gaseous TiCl4(NCMe), name: (acetonitrile)tetrachlorotitanium
functional: G0W0@ωB97X-D3(BJ)//ωB97X-D3(BJ)
remark: not checked against measurements
binding energy of occupied level 13, counted from the highest, with levels of like energy grouped: 24.8 eV
binding energy of occupied level 14, counted from the highest, with levels of like energy grouped: 26.1 eV
binding energy of occupied level 15, counted from the highest, with levels of like energy grouped: 30.2 eV

gaseous LaCl2(NHMe), name: dichloro(methylamido)lanthanum
functional: G0W0@ωB97X-D3(BJ)//ωB97X-D3(BJ)
remark: not checked against measurements
binding energy of occupied level 13, counted from the highest, with levels of like energy grouped: 25.5 eV
binding energy of occupied level 14, counted from the highest, with levels of like energy grouped: 26.5 eV
binding energy of occupied level 15, counted from the highest, with levels of like energy grouped: 26.8 eV
binding energy of occupied level 16, counted from the highest, with levels of like energy grouped: 27.6 eV

gaseous IrCl(OH), name: chloro(hydroxo)iridium
functional: G0W0@ωB97X-D3(BJ)//ωB97X-D3(BJ)
remark: not checked against measurements
binding energy of occupied level 13, counted from the highest, with levels of like energy grouped: 13.9 eV
binding energy of occupied level 14, counted from the highest, with levels of like energy grouped: 14.6 eV
binding energy of occupied level 15, counted from the highest, with levels of like energy grouped: 14.9 eV
binding energy of occupied level 16, counted from the highest, with levels of like energy grouped: 17.8 eV
binding energy of occupied level 17, counted from the highest, with levels of like energy grouped: 18.2 eV
binding energy of occupied level 18, counted from the highest, with levels of like energy grouped: 24.9 eV

gaseous Ti(CH2tBu)Cl3, name: trichloro(neopentyl)titanium
functional: G0W0@ωB97X-D3(BJ)//ωB97X-D3(BJ)
remark: not checked against measurements
binding energy of occupied level 13, counted from the highest, with levels of like energy grouped: 15.9 eV
binding energy of occupied level 14, counted from the highest, with levels of like energy grouped: 18.2 eV
binding energy of occupied level 15, counted from the highest, with levels of like energy grouped: 22.3 eV
binding energy of occupied level 16, counted from the highest, with levels of like energy grouped: 22.5 eV
binding energy of occupied level 17, counted from the highest, with levels of like energy grouped: 24.5 eV
binding energy of occupied level 18, counted from the highest, with levels of like energy grouped: 26.1 eV

gaseous Mo(CO)5(CNMe), name: pentacarbonyl(methyl isocyanide)molybdenum
functional: G0W0@ωB97X-D3(BJ)//ωB97X-D3(BJ)
remark: not checked against measurements
binding energy of occupied level 13, counted from the highest, with levels of like energy grouped: 18.8 eV
binding energy of occupied level 14, counted from the highest, with levels of like energy grouped: 18.9 eV
binding energy of occupied level 15, counted from the highest, with levels of like energy grouped: 25.4 eV
binding energy of occupied level 16, counted from the highest, with levels of like energy grouped: 30.2 eV
binding energy of occupied level 17, counted from the highest, with levels of like energy grouped: 34.1 eV

gaseous InEt2, name: diethylindium
functional: G0W0@ωB97X-D3(BJ)//ωB97X-D3(BJ)
remark: not checked against measurements
binding energy of occupied level 13, counted from the highest, with levels of like energy grouped: 23.7 eV
binding energy of occupied level 14, counted from the highest, with levels of like energy grouped: 23.8 eV
binding energy of occupied level 15, counted from the highest, with levels of like energy grouped: 24.0 eV

gaseous HfCl3(OSiMe3), name: trichloro(trimethylsiloxo)hafnium
functional: G0W0@ωB97X-D3(BJ)//ωB97X-D3(BJ)
remark: not checked against measurements
binding energy of occupied level 13, counted from the highest, with levels of like energy grouped: 17.1 eV
binding energy of occupied level 14, counted from the highest, with levels of like energy grouped: 22.5 eV
binding energy of occupied level 15, counted from the highest, with levels of like energy grouped: 23.3 eV
binding energy of occupied level 16, counted from the highest, with levels of like energy grouped: 24.6 eV
binding energy of occupied level 17, counted from the highest, with levels of like energy grouped: 29.8 eV

gaseous Ti(NMe2)3, name: tris(dimethylamido)titanium
functional: G0W0@ωB97X-D3(BJ)//ωB97X-D3(BJ)
remark: not checked against measurements
binding energy of occupied level 13, counted from the highest, with levels of like energy grouped: 22.6 eV
binding energy of occupied level 14, counted from the highest, with levels of like energy grouped: 26.8 eV